[TASK] MgCd2ZnTe4 (R3m): harmonic mean of the directional hole effective masses = 0.359 m0